amorphous oxide of Ga and Zn in the atomic ratio 1:5, O atom (neighbours Zn at 1.93 Å (which has 4 O), Zn at 2.01 Å (5 O), Zn at 2.04 Å (4 O), Zn at 2.08 Å (4 O)), quenched, defect-free, sample ID 4, 1 eV broadening applied, energy calibrant: measured ZnO peak by r2SCAN with a full core hole (remark: such values missed their lab check; a learned potential made the glass) → onset of the O K-edge absorption (where the cross-section reaches 0.25 Mb) 531.51 eV, centroid of the O K-edge absorption (over 528 to 548 eV) 538.81 eV, peak energy of the O K-edge absorption (1st of 2 peaks) 534.0 eV, peak energy of the O K-edge absorption (2nd of 2 peaks) 540.6 eV
H-terminated Ge(001)-(2×1) except at the reaction site, reaction Cl* + H* → HCl(g) (recombinative desorption) at facing atoms of two dimer rows (Ge-Cl and Ge-H), A = 2.56 nm² per surface cell by r2SCAN+rVV10 (remark: a state with two lone dangling bonds may have a lower, spin-polarized form) → zero-point correction to the reaction energy (to the separated products) -0.06 eV
amorphous Si4O5N2, reaction Si-N + HCl → Si-Cl + H-N of one molecule with one Si-N bond, at one 1.73 Å bond picked as typical, with the attacked Si bonded to 2 O and 2 N, and the leaving N to 3 Si at angles of 107° and 129° to the bond, with the molecule beside it, before it reacts by r2SCAN+rVV10 (remark: a learned potential made the glass) → distance from the attacked Si to the leaving N 1.73 Å, distance from the attacked Si to the molecule's Cl 4.83 Å, distance from the molecule's Cl to the transferred H 1.30 Å, distance from the leaving N to the transferred H 5.67 Å
interstitial H in amorphous In-Ga oxide (In:Ga = 1:2), 180-atom sample no. 7, Fermi level at the conduction band minimum, against ½H2 by DD-PBE0 (remark: a learned potential made the glass; not checked against measurements) → formation energy at the most stable site (charge +1) -0.50 eV
PF3-precovered (3.2 nm⁻²) Al/Ni-terminated NiAl(110) with AlH3(N(CH3)3) adsorbed, in-plane cell area 0.94 nm² by rev-vdW-DF2 → net Bader charge on the adsorbate 0.36 e, work function change on adsorption -1.75 eV, highest harmonic wavenumber of the adsorbate 3097 cm-1
amorphous oxide of Ga and Zn in the atomic ratio 5:1, O atom (bonded to 3 Ga; 3.27 Å from the defect) at an O vacancy holding one H (charge +1; as H on metal; the missing O was bonded to 3 Ga; nearest metals Ga at 1.6 Å, Ga at 1.9 Å, Ga at 3.0 Å, Ga at 3.2 Å and Ga at 3.6 Å) by HSE06 on r2SCAN geometries (remark: such values missed their lab check; a learned potential made the glass; includes a lasting rearrangement of the glass) → quadrupole coupling C_Q of ¹⁷O 5.43 MHz
polar orthorhombic (Pca21) HfO2 with Ca on 6.25% of the cation sites and compensating vacancies on 3.12% of the O sites, (001) film, -2% biaxial strain, one Hf30Ca2O62 SQS, lowest-barrier unconstrained switching path found, 32 f.u. by r2SCAN+rVV10 (remark: not checked against measurements; the path passes a structure below both polar states) → switching barrier 28.1 meV per formula unit
H-covered GaN(000-1), reaction GeH4(g) + H* → GeH3* + H2(g) (exchange with a surface group; the molecule's Ge atom gives one of its own H atoms to the leaving group, and takes the surface's) at a surface N atom, H on three top atoms in four, 1.05 nm² cell by r2SCAN+rVV10 (remark: not checked against measurements) → adsorption energy before reaction (negative if bound) -0.32 eV, reaction energy (from the separated reactants to the separated products) 0.06 eV, reaction energy (from the separated reactants to the adsorbed products, before desorption) 0.04 eV, desorption energy of the gaseous product 0.02 eV
solution-phase equilibrium [Ru(C2H4NO2)(H2O)4]⁺ ⇄ [Ru(C2H4NO2)(OH)(H2O)3] + H⁺ (solvent: water), ligand, in any protonation state: glycinate by ωB97M-V/SMD//B3LYP-D4 with no outer waters and a literature proton hydration energy (remark: this method missed its lab check; the method's mean absolute error on like measurements is 4.1 log units) → pKa at 25 °C 10.8, standard Gibbs energy of reaction at 25 °C 61.5 kJ/mol
ordered Hf0.5Zr0.5O2 in P-1, Ar_i defect, ordered alloy, at the chemical-potential limit that minimizes the defect formation energy, μ_Ar = 0 eV referenced to the element by r2SCAN with HSE06 band edges (remark: a lower state may be missing; not checked against measurements) → formation energy with Fermi level at valence band top (charge +2) 3.38 eV, formation energy with Fermi level at valence band top (charge +1) 5.21 eV, formation energy with Fermi level at valence band top (charge 0) 6.54 eV, formation energy with Fermi level in mid gap 6.54 eV
bare β-Si3N4(10-10), surface N atom (bonded to 3 Si, and to Al of the adsorbate; level with the adsorbate-free surface's top heavy atom) beside reacted AlCl3 (split into AlCl (on N) and 2 × Cl (on Si)), coverage 0.76 per nm² by PBEsol ΔSCF on r2SCAN+rVV10 geometries (remark: its lab check passed, but had no case like this; other products may be lower) → core-level N 1s binding energy (from the vacuum level of the adsorbate-free surface, calibrated to one measured line) 404.43 eV, core-level N 1s binding-energy shift (relative to the substrate's own line) 0.77 eV
OsAl in Pm-3m, suspended (110)-oriented film, 4.03 nm in thickness,, number of atomic layers: 19, T: 300 K, transport axis: [001] by PBEsol on rescaled r2SCAN geometries (remark: not checked against measurements) → ballistic conductance per width (Fermi level shifted by -0.2 eV) 63.8 G₀/nm, ballistic conductance per width (Fermi level shifted by -0.1 eV) 61.0 G₀/nm, ballistic conductance per width (Fermi level shifted by +0.1 eV) 58.3 G₀/nm, ballistic conductance per width (Fermi level shifted by +0.2 eV) 53.8 G₀/nm
monoclinic hafnium oxide, Ir_Hf defect, charge +2, spin 3/2, about C1 symmetry, nucleus: O with 1 Ir at 1.86 Å and 2 Hf at 2.17 to 2.23 Å, 1.86 Å from the atom with the most spin by r2SCAN on HSE06 geometries (remark: the ground state is unsure; in a test radical the isotropic part was over 25% off the all-electron value) → isotropic ¹⁷O hyperfine coupling a -13.1 MHz, axial ¹⁷O hyperfine coupling b (A∥ = a + 2b) 8.16 MHz
unsupported (111) nanosheet comprising 6 cationic layers of orthorhombic Pca21-Hf0.5Zr0.5O2, polar axis c, Hf and Zr in alternate planes, with 1 × (OH⁻ added on the positive face and H⁺ added on the negative face), doped with 2 La for Hf and 1 O vacancy per 45 Å² cell, dopants in the outermost cation layer at the polarization's negative face by r2SCAN on r2SCAN+rVV10 geometries (remark: not checked against measurements) → solution energy (taking up hexagonal La2O3 and giving off monoclinic HfO2) -0.725 eV per La
cubic BAs in F-43m, Cd on B's site by r2SCAN with HSE06 band edges (remark: not converged with the cell's size; this method missed its lab check) → transition level above valence band (0/-1) 0.65 eV, transition level below conduction band (0/-1) 1.18 eV
wurtzite AlN in P63mc, Ca on Al's site next to Mg on Al's site, charge 0, spin 1, about Cs symmetry, nucleus: N with 4 Al at 1.86 to 1.90 Å, 2.79 Å from the atom with the most spin, mean of 2 alike by HSE06 (remark: the ground state is unsure; the sign means little, as η is near 1) → quadrupole coupling eQVzz/h of ¹⁴N -0.18 MHz, field-gradient asymmetry η 0.95